First-principles data

r²SCAN run on amorphous In-Ga-Zn-O (In:Ga:Zn = 2:1:1), Zn atom (bonded to 4 O; 3.43 Å from the defect) at interstitial H (charge -1; as H on metal; nearest metals In at 1.8 Å, Ga at 2.4 Å, In at 2.6 Å, In at 3.2 Å and Zn at 3.4 Å) (remark: not checked against measurements; a learned potential made the glass; usually not the lowest form at this charge; includes a lasting rearrangement of the glass; without the cell's charged background, about 0.2 eV higher per unit of positive charge; with the core hole its sign may differ) finished: Zn 1s BE shift (initial state only) vs. mean Zn BE of the defect-free film = 0.17 eV, change in the atom's initial-state Zn 1s binding energy on introducing the defect = 0.12 eV
optB88-vdW//rev-vdW-DF2 run on cyclo-C(CC)CHCHC(CH)CHCH adsorbed on Ru(0001) (remark: the same calculation in rev-vdW-DF2 missed its lab check) finished: formation energy relative to CH4(g) and H2(g) = 8.86 eV
r2SCAN ΔSCF on r2SCAN+rVV10 geometries run on amorphous Al2O3 surface with OH at an areal density of 7.2 nm⁻², Cl atom (in a molecule with no bond to the surface; bonded to Si; accepting an H bond from O) of intact adsorbed SiMe3Cl, adsorbate coverage of 0.90 per nm² (remark: not checked against measurements; one small patch, and a learned potential made the glass; the surface is metastable, as it has a lower form; at best metastable, as a reacted form is lower) finished: ΔBE(Cl 2p3/2) relative to gas-phase (CH3)3SiCl (Cl bonded to Si) = -0.58 eV, initial-state part of the Cl 2p3/2 shift (relative to Cl bonded to Si in gaseous SiMe3Cl) = 0.36 eV, final-state (screening) part of the Cl 2p3/2 shift (relative to Cl bonded to Si in gaseous SiMe3Cl) = -0.94 eV
B2GP-PLYP-D3(BJ)//ωB97X-D3(BJ) run on the gas-phase ion-pair formation e⁻ + RhCl(CO)3 → Rh(CO)3⁺ + Cl⁻ + e⁻ (remark: not checked against measurements) finished: thermodynamic threshold energy at 0 K = 7.70 eV
r2SCAN ΔSCF on r2SCAN+rVV10 geometries run on uncovered (111) face of CoSi2 with a terminal silicon–cobalt–silicon trilayer, C atom (bonded to O and 2 C, and to Co of the surface) of intact adsorbed acetylacetone (enol), adsorbate coverage of 0.91 per nm² (remark: its lab check passed, but had no case like this) finished: BE(C 1s) relative to the Fermi edge with single-line experimental calibration = 285.30 eV
RPBE//r2SCAN+rVV10 run on (2×1)-reconstructed Si0.5Ge0.5(100) surface with each dimer atom capped by a single hydrogen atom, reaction Si-H* + Hf(NMe2)4 → Si-Hf(NMe2)3* + HNMe2 (ligand exchange on a hydrogen-ended surface), 1.22 nm² simulation cell (remark: not checked against measurements; a lower path may exist; one random arrangement of the alloy) finished: barrier height referenced to the adsorbed state = 0.53 eV, transition-state energy relative to the separated reactants = 1.06 eV, activation energy of the reverse reaction starting from the adsorbed products = -0.15 eV, overall energy barrier including desorption (largest rise from any state to a later one) = 1.21 eV
RPBE on rescaled r2SCAN geometries run on CoSi in P213, isolated 0.66 nm thick (100) slab, 12 atomic planes, Co/Si-terminated top and bottom, each cut 1.32 Å above the next Co/Si plane, 300 K, J ∥ higher-σ in-plane <100> axis (remark: not checked against measurements; functionals differ widely on its moments) finished: G_ball/W = 4.34 G₀/nm, ballistic conductance per unit cross-sectional area = 0.503 ×10¹⁵ S/m², Sharvin conductance per unit area relative to the bulk value = 6.68, σ/σ_bulk (same constant τ) = 8.19, majority-spin fraction of the ballistic conductance = 69 %
LAK on r2SCAN geometries run on amorphous In-Ga-Zn oxide (In:Ga:Zn = 1:2:1), Ga atom (neighbours O at 1.82, 1.88 and 1.92 Å; nearest metal Zn at 3.17 Å; 1.9 Å from the defect) with the most spin in its sphere at an O vacancy (charge +1; the missing O was bonded to 1 In, 1 Ga and 1 Zn; nearest metals Ga at 1.9 Å, Zn at 2.3 Å, In at 2.5 Å, Ga at 3.2 Å and Zn at 3.2 Å) (remark: not checked against measurements; a learned potential made the glass; the isotropic part lacks core polarization; this form is never the stable one in HSE06) finished: a_iso for ⁶⁹Ga = 2091 MHz, smallest-magnitude principal value of the ⁶⁹Ga hyperfine tensor = 2031 MHz, ⁶⁹Ga hyperfine tensor eigenvalue of second-largest magnitude = 2031 MHz, principal ⁶⁹Ga HFCC (largest in magnitude) = 2210 MHz
r²SCAN run on Hf0.5Zr0.5O2 in the monoclinic P21/c structure, Sn content 6.25% of cation sites, uncompensated oxygen-vacancy content 1.56% of oxygen sites, σ = 0, single SQS configuration, Hf15Zr15Sn2O63 (remark: not checked against measurements) finished: mean static dielectric constant at fixed strain = 19.5, mean electronic dielectric constant = 4.80, lowest eigenvalue of the clamped static dielectric tensor = 16.1, intermediate principal static κ at fixed strain = 20.3, maximum principal value of the clamped static dielectric tensor (constant strain) = 22.1
B2GP-PLYP-D3(BJ)//ωB97X-D3(BJ) run on reaction Sb(SH)2(g) → Sb(SH)(g) + SH(g) (remark: not checked against measurements) finished: bond dissociation energy D_0 = 2.43 eV
scalar-relativistic r2SCAN run on two-atom system of uncharged Ne and Si in free space, state: lowest found, energy reference: free atoms (remark: not checked against measurements) finished: pair potential V(r) at r = 0.35 Å = 941.9 eV, pair potential V(r) at r = 0.4 Å = 673.8 eV, pair potential V(r) at r = 0.45 Å = 500.6 eV, pair potential V(r) at r = 0.5 Å = 385.6 eV, pair potential V(r) at r = 0.6 Å = 248.9 eV, pair potential V(r) at r = 0.7 Å = 148.9 eV
HSE06 (relaxed in HSE06) run on interstitial O in amorphous In-Ga oxide (In:Ga = 2:1), at a site where it rests at charge 0 as a peroxide ion, with O bonded to In at 2.26 Å, In at 2.35 Å, and O bonded to Ga at 1.93 Å, In at 2.21 Å, In at 2.40 Å (remark: a learned potential made the glass; not checked against measurements, and a related check on crystals missed; the RPA puts such levels lower in energy; one site in one model; includes a lasting rearrangement of the glass) finished: (0/−2) transition level below the conduction band = 1.21 eV
ωB97M-V//ωB97X-D3(BJ) run on gas-phase dissociative electron attachment e⁻ + ZnMeBr → ZnBr + CH3⁻ (remark: not checked against measurements) finished: thermodynamic threshold energy at 0 K = 3.11 eV
HSE06 on r2SCAN geometries run on a-InGaZnO4 obtained at a quenching rate of 3 K ps⁻¹, O atom (bonded to 1 In, 1 Ga and 1 Zn; 3.31 Å from the defect) at interstitial H (charge -1; as H on metal; nearest metals Zn at 1.6 Å, Zn at 1.8 Å, Ga at 3.0 Å, Zn at 3.4 Å and Zn at 3.4 Å) (remark: such values missed their lab check; a learned potential made the glass; usually not the lowest form at this charge; includes a lasting rearrangement of the glass) finished: oxygen-17 quadrupolar coupling C_Q = 4.46 MHz
optB88-vdW//rev-vdW-DF2 run on surface step SiH2OC(CF3)(CHC(CF3)(O))* → SiHOC(CF3)(CHC(CF3)(O))* + H* on the Cu(111) surface (remark: the same calculation in rev-vdW-DF2 missed its lab check) finished: activation energy (Ea) relative to the adsorbed reactant state = 0.48 eV
ωB97M-V//ωB97X-D3(BJ) run on CCl + Cl⁺ + 2e⁻ channel in the electron ionization of gas-phase CCl2 finished: thermodynamic threshold energy at 0 K = 16.34 eV
transition-state theory on rev-vdW-DF2//r2SCAN+rVV10 run on bare TiN(100), reaction MoOCl4 → MoOCl3* + Cl* at a full inhibitor layer of acetylacetone (enol) (bound by Hacac → C5H7O2* + ½ H2; 3.4 per nm²), 1.78 nm² cell, gas at 10 Pa (remark: not checked against measurements; each molecule is taken to wait as the bound ion; its electronic state is in doubt; the adsorbed precursor is ionized, so this holds only at about one per cell; with estimated vibrations) finished: activation energy of the reaction from the adsorbed state, from the local Arrhenius slope at 400 °C = 1.67 eV, log10 of the rate constant from the adsorbed state in s⁻¹ at 400 °C = -1.6, log10 of the forward turnover frequency in s⁻¹ at 400 °C, neglecting the reverse reaction = -1.6
CCSD(T)//ωB97X-D3(BJ) run on dissociative attachment process e + IrO(OH) → O⁻ + Ir(OH) in the gas phase (remark: not checked against measurements; some of this molecule's thresholds have a large triples correction; includes a large, rough spin-orbit shift) finished: thermodynamic threshold energy at 0 K = 4.66 eV
LC-ωPBE + transition-state theory with a kT/h prefactor run on interface between Si2N2O and Si(001), Si dangling bond (backed by three Si, a centre of the Pb family) near the interface, 0.8 Å into the Si from interface 1, total charge 0, reaction: Si• + HF → Si-F + H (remark: one path at one site in one model; the released atom ends up bonded, not free; an end point may not be fully relaxed; not checked against measurements) finished: log10(k_rev/s⁻¹) with zero-point energy correction at 125 °C = -12.8, log10(k_rev/s⁻¹) with zero-point energy correction at 400 °C = -2.1
RPBE + harmonic transition-state theory on rescaled rev-vdW-DF2 geometries and vibrations run on outward diffusion of C at the Ta(110) surface, 1.6 C atoms/nm², from its most stable site up to 2.15 Å deep to that on the surface finished: log10 k (k in s⁻¹) at 200 °C = 0.6, log10 k (k in s⁻¹) at 300 °C = 2.8, log10 k (k in s⁻¹) at 400 °C = 4.4
harmonic transition-state theory on rev-vdW-DF2 run on surface dissociation step CH2NH* + * → CH2N* + H* on Al/Ni-terminated NiAl(110) (remark: this method missed its lab check on barriers) finished: base-10 logarithm of the forward reaction rate constant in s⁻¹ at 200 °C = 4.7, base-10 logarithm of the forward reaction rate constant in s⁻¹ at 300 °C = 6.3, base-10 logarithm of the forward reaction rate constant in s⁻¹ at 400 °C = 7.4, base-10 logarithm of the per-site reverse rate constant in s⁻¹ at 300 °C and unit coverages = 2.0, log10 of the reactive uptake coefficient per gas-surface collision at T = 300 °C = -1.8
transition-state theory on r2SCAN+rVV10 run on clean Mo(110), reaction MoO2Cl2 → MoOCl2* + O* at a full inhibitor layer of methanethiol (bound by MeSH → CH3S* + ½ H2; 7.8 per nm²), 1.54 nm² surface unit cell, gas-phase pressure of 10 Pa (remark: not checked against measurements; from a constrained structure, not a true saddle; the adsorbed precursor is ionized, so this holds only at about one per cell; the top may be a constrained point on the way into the layer; with estimated vibrations) finished: activation energy of the reaction from the adsorbed state, from the local Arrhenius slope at 400 °C = 0.76 eV, lg(A/s⁻¹) for the forward reaction of the adsorbed reactant, T = 400 °C = 12.2, log10 of the rate constant from the adsorbed state in s⁻¹ at 400 °C = 6.5, log10 of the forward turnover frequency in s⁻¹ at 400 °C, neglecting the reverse reaction = 2.1
HSE06 on r2SCAN geometries run on SiGe (F-43m) with 6.25% of the Ge atoms replaced by Al (1.5×10²¹ cm⁻³), chemically ordered alloy, periodic neutral impurities, r2SCAN lattice of the undoped host, spin-orbit coupling neglected (remark: this method missed its lab check) finished: calculated bandgap shift of the undoped host with the same number of holes and a uniform compensating background = 0.002 eV, optical mass m_opt with the acceptors replaced by host atoms and jellium at the same hole count = 0.348 m₀, unscreened plasmon energy of the undoped host at matched hole density in a homogeneous neutralizing background = 2.41 eV
ωB97M-V/C-PCM//B3LYP-D4 run on the aqueous cleavage of the Si-O bond of Si(OH)2F-OSi(OH)3 (a cluster model of SiO2) by OH⁻, 3 further explicit waters, etchant at 1 mol/L, associative path (remark: this method missed its lab check) finished: ΔG(separated reactants → reactant complex) at 25 °C = -43.3 kJ/mol, ΔG‡(TS1) vs. separated reactants (Si–O formation + H transfer, 25 °C) = -12.6 kJ/mol, Gibbs free energy change for forming the intermediate adduct from the separated reactants at 25 °C = -49.9 kJ/mol, relative free energy of TS2 at 25 °C (Si-O cleavage, separated reactants taken as zero) = -5.6 kJ/mol, free energy of the product complex with respect to the isolated reactants at 25 °C = -26.8 kJ/mol